formula, symmetry, experiment, functional, result
La-In-Sn compound La2In3Sn3, Pmmm, -, DFT (r2SCAN), density 7.42 g/cm³; energy above competing phases 0 meV/atom; cohesive energy 3.70 eV/atom; states at Fermi level 0.49 per eV per atom
Mn-Ni-Ga compound MnNi3Ga, I4/m, -, DFT (r2SCAN), density 8.62 g/cm³; cohesive energy 4.32 eV/atom; states at Fermi level 0.469 per eV per atom
Ca3MgTe4, Cmmm, -, DFT (r2SCAN), density 4.39 g/cm³; energy above competing phases 39 meV/atom; cohesive energy 3.80 eV/atom
chromium fluoride (Cr2F5), C2/c, -, r²SCAN+U, density 3.70 g/cm³; energy above competing phases 10 meV/atom
Pt-Sn compound PtSn4, Ccce, -, DFT (r2SCAN), density 9.29 g/cm³; energy above competing phases 43 meV/atom; cohesive energy 3.96 eV/atom; states at Fermi level 0.29 per eV per atom
Li11TiSb5, Cm, -, DFT (r2SCAN), density 3.51 g/cm³; energy above competing phases 26 meV/atom; cohesive energy 2.73 eV/atom
GaAl2P3, P3m1, -, r²SCAN+rVV10, density 2.95 g/cm³; energy above competing phases 2 meV/atom; cohesive energy 4.18 eV/atom
potassium cobalt oxide (KCoO2), P4/nmm, "density 3.65 g/cm³ (tetragonal, powder, directly measured, not X-ray density)", DFT (r2SCAN), density 3.81 g/cm³; energy above competing phases 17 meV/atom; cohesive energy 4.28 eV/atom
Co-Ga-Al compound CoGa2Al6, P-1, -, DFT (r2SCAN), density 4.12 g/cm³; energy above competing phases 117 meV/atom; cohesive energy 3.61 eV/atom; states at Fermi level 0.33 per eV per atom
Fe3Ge, Fm-3m, -, DFT (r2SCAN), density 8.39 g/cm³; energy above competing phases 65 meV/atom; cohesive energy 4.48 eV/atom; states at Fermi level 0.71 per eV per atom
bismuth scandium oxide (BiSc2O2), I4/mmm, -, r²SCAN+rVV10, density 6.50 g/cm³; energy above competing phases 14 meV/atom; cohesive energy 6.16 eV/atom; states at Fermi level 0.11 per eV per atom
aluminum bismuth arsenide (Al2BiAs), I-42d, -, r²SCAN+rVV10, density 5.23 g/cm³; energy above competing phases 44 meV/atom; cohesive energy 3.53 eV/atom